{"compound": "ordered Hf0.6Ti0.4Te2", "space_group": "P-3m1", "method": "PBE+D3(BJ)", "density of states within about 0.4 eV of the Fermi level [states/eV per atom]": 0.388}
{"compound": "LaIr3GeSi", "space_group": "P6/mmm", "system": "under biaxial strain of -4.5% in the (0001) plane", "method": "GGA-PBEsol", "density of states within about 0.4 eV of the Fermi level [states/eV per atom]": 0.356, "energy relative to the unstrained cell [meV/atom]": 87.59, "mean in-plane stress, positive in tension [GPa]": -19.41}
{"compound": "TiRuCo2Si8", "space_group": "P2/m", "system": "under 4 GPa", "method": "vdW-DF-cx", "density of states within about 0.4 eV of the Fermi level [states/eV per atom]": 0.347}
{"compound": "InCuO", "space_group": "Cmme", "method": "r2SCAN meta-GGA", "density of states within about 0.4 eV of the Fermi level [states/eV per atom]": 0.118}
{"compound": "iron", "space_group": "I4/mmm", "method": "RPBE", "density of states within about 0.4 eV of the Fermi level [states/eV per atom]": 1.257, "largest spin moment on one atom [μB]": 1.651, "expt.": "Fe (γ (fcc)): ordered moment = 0.7 μB (for Fe, precipitates in fcc copper, 1.5-4.6 K, neutron diffraction)"}
{"compound": "simple cubic antimony", "method": "DFT-LDA", "remark": "doubtful", "density of states within about 0.4 eV of the Fermi level [states/eV per atom]": 0.552}
{"compound": "Ni5Ge3", "space_group": "C2/c", "method": "LDA (VWN)", "density of states within about 0.4 eV of the Fermi level [states/eV per atom]": 0.527}
{"compound": "MgMn6Ga3As3", "space_group": "P-6m2", "system": "+2.4% biaxial strain in the (0001) plane, other dimensions held", "method": "GGA-PBE", "density of states within about 0.4 eV of the Fermi level [states/eV per atom]": 0.575, "spin polarisation near the Fermi level [%]": -20.43, "largest spin moment on one atom [μB]": 2.261, "energy relative to the unstrained cell [meV/atom]": 14.13, "mean in-plane stress, positive in tension [GPa]": 6.103}
{"compound": "TiMo2ReS8", "space_group": "P-6m2", "system": "+3% shear, axes [11-20] and [1-100]", "method": "rev-vdW-DF2", "remark": "doubtful", "density of states within about 0.4 eV of the Fermi level [states/eV per atom]": 0.299}
{"compound": "FeCoSn2", "space_group": "P6/mmm", "system": "under biaxial strain of +3.6% in the (0001) plane", "method": "r2SCAN+rVV10", "density of states within about 0.4 eV of the Fermi level [states/eV per atom]": 0.692, "spin polarisation near the Fermi level [%]": -32.28, "largest spin moment on one atom [μB]": 2.724}
{"compound": "Ti5SnN6", "space_group": "C2/m", "system": "+1.5% biaxial strain in the (001) plane", "method": "DFT-LDA", "density of states within about 0.4 eV of the Fermi level [states/eV per atom]": 0.482}
{"compound": "copper cobalt tin selenide", "space_group": "Fmm2", "system": "uniaxially strained by -3% along [001]", "method": "DFT-LDA", "density of states within about 0.4 eV of the Fermi level [states/eV per atom]": 0.551, "largest spin moment on one atom [μB]": 1.697}
{"compound": "CaZrRh2In10", "space_group": "Pmmm", "method": "r2SCAN meta-GGA", "density of states within about 0.4 eV of the Fermi level [states/eV per atom]": 0.373}
{"compound": "ZrSSe", "space_group": "P3m1", "system": "on the lattice of MoSSe", "method": "PBE+D3(BJ)", "density of states within about 0.4 eV of the Fermi level [states/eV per atom]": 0.650}
{"compound": "Fe5MnO8", "space_group": "F-43m", "method": "WC", "density of states within about 0.4 eV of the Fermi level [states/eV per atom]": 0.391, "spin polarisation near the Fermi level [%]": -82.01, "largest spin moment on one atom [μB]": 3.520}
{"compound": "HfMoSi", "space_group": "Pnma", "method": "GGA-PBE", "density of states within about 0.4 eV of the Fermi level [states/eV per atom]": 0.443}